At the r²SCAN level, Sb_S (next to 1 Cu and 3 Ti) in Cu2Ti3CrS8 (space group R-3m) (1/16 substitution) (remark: not the ground state) shows a substitution energy of 2.8 eV.
According to HSE, Pb substituting for Al in Co2Al2Si (space group P-3m1) (1 in 12) has a substitution energy of 2.0 eV.
According to GGA-PBEsol, Ag_Mg in BaMgCu2 (space group R-3m) (1/8 substitution) has a substitution energy of -0.1 eV.
At the r²SCAN level, F_N (site 4 of 4) in Mo7RuN8 (space group P3m1) (1/16 substitution) shows a substitution energy of 0.3 eV.
According to LDA, Co_Mn (site 1 of 2) in BiInMn2O6 (space group R3) (1/8 substitution) (remark: doubtful: it includes the strain energy of another functional's geometry) has a substitution energy of 1.9 eV.
According to HSE06+D3(BJ), As_Se (next to 2 Pt and 1 Sn) in SnPtSe4 (space group C2/m) (1/24 substitution) has a substitution energy of 1.1 eV.
At the HSE level, Sn_Bi in Pd3AuBi2Sb6 (space group R-3) (1/8 substitution) (remark: doubtful: it includes the strain energy of another functional's geometry) shows a substitution energy of -0.1 eV.
At the GGA-PBEsol level, In_Mg (4-fold site) in Mg3BN3 (space group P4/mmm) (1/24 substitution) shows a substitution energy of 2.3 eV.
According to HSE, P_As in Hf6MnAs2 (space group P-62m) (1/6 substitution) has a substitution energy of -0.2 eV.
At the PET-OMat-S (machine-learned potential) level, Mg_Pb in LaPdPb (space group P31m) (1/9 substitution) shows a substitution energy of 0.2 eV.
At the GGA-PBEsol level, W substituting for Nb in Nb4BSi (space group P4/mcc) (1 in 16) (remark: doubtful: the cells may differ in a second way, such as a distortion that only some of them made, so their differences needn't come from the stated change) shows a substitution energy of 0.4 eV.
At the r²SCAN level, Ag_Au (site 1 of 4) in Au4In3Sn3 (space group P3m1) (1/12 substitution) shows a substitution energy of 0.6 eV.
At the PET-OMat-S+D3(BJ) (machine-learned potential) level, I_S (site 4 of 6) in a sheet of Sb3AsS6 (1/18 substitution) shows a substitution energy of 0.4 eV.
At the r²SCAN level, As_Sc in thortveitite (Sc2Si2O7) (space group C2/m) (1/8 substitution) (remark: doubtful: it includes the strain energy of another functional's geometry) shows a substitution energy of 8.1 eV.
At the MACE-MPA-0 (machine-learned potential) level, Ni_Ir (next to 12 Ir) in Ir3Rh (space group P4/mmm) (1/24 substitution) shows a substitution energy of 0.2 eV.
At the r2SCAN-L level, Ga substituting for Nb in 2H-NbS2 (space group P63/mmc) (1 in 8) (remark: doubtful: it includes the strain energy of another functional's geometry) shows a substitution energy of 3.7 eV.
At the vdW-DF-cx level, Ba substituting for Sr (next to 12 Al, 3 Ca and 1 Sr) in Sr3CaAl8 (space group R3m) (1 in 12) (remark: doubtful: it includes the strain energy of another functional's geometry) shows a substitution energy of 0.2 eV.
At the rev-vdW-DF2 level, Bi_Zr in Co2ZrSi2 (space group I4/mmm) (1/5 substitution) shows a substitution energy of 4.9 eV.
According to LDA, Ge_Sb (site 2 of 2) in RbKSb2S4 (space group C2) (1/8 substitution) (remark: doubtful: it includes the strain energy of another functional's geometry) has a substitution energy of 0.6 eV.
At the GGA-PBEsol level, Sn_In in Pt7In (space group Fm-3m) (1/4 substitution) (remark: doubtful) shows a substitution energy of 0.0 eV.
According to HSE, Cr_Al in CaF2-type PtAl2 (1/16 substitution) has a substitution energy of 1.5 eV.
At the HSE level, F substituting for O (1-fold site) in SrCaS2O8 (space group P-3m1) (1 in 24) shows a substitution energy of 1.6 eV.
At the GGA-PBEsol level, Ta_Hf in HfZrTi2N4 (space group R-3m) (1/4 substitution) shows a substitution energy of 1.4 eV.
At the PET-MAD-S 1.6 (machine-learned potential) level, Sr_Y (15-fold site) in Y5As3 (space group P63/mcm) (1/20 substitution) shows a substitution energy of 0.6 eV.